DFT results

crystal & space group & method & result \\
\hline
CsGe$_{2}$Br$_{5}$ (010) surface & #1 & r2SCAN+rVV10 & surface energy per unit area 0.19 J m⁻² \\
Al$_{5}$Zn$_{4}$Ti$_{3}$ & #47 & PBEsol & incompressibility 115 GPa \\
Hf7ZrO16 & P-1 & derived from first-order quasi-harmonic phonons in HSE06 (with r2SCAN's k-mesh correction) & abs(mean α$_{L}$(300–1000 K) − 5 × 10⁻⁶/K) by HSE06 1.8 ppm/K \\
ruthenium monophosphide (-111) surface & #2 & r2SCAN & surface energy per unit area 1.48 J m⁻² \\